First-principles data

With DFT-r2SCAN, we obtain for C1 (CaF2-type) CoSi2 with Mo substituted on Co sites at the Σ11 (113)[1-10] symmetric tilt grain boundary (solute at the Co site with the most free volume, 1 atom per 0.94 nm²) (remark: not checked against measurements) an E_seg vs. substitutional solute in bulk CoSi2 (E_seg < 0: segregation favored) of -1.75 eV.

Calculations on Si substituting for Co at the coincidence interface of Si-terminated CoSi2(111) with N-terminated WC-type TaN(0001) (substituting for Co 1.4 Å from the interface plane, one antisite atom per 0.86 nm², matched at 7:12 surface cells, rotated by 10.9°, TaN strained by -2.2% and -2.2%) with DFT-r2SCAN (remark: not checked against measurements; an idealized interface, with no sites tried inside the TaN; a lower structure may exist; the clean interface may be only metastable) yield an E_seg vs. substitutional solute in bulk CoSi2 (E_seg < 0: segregation favored) of 0.04 eV.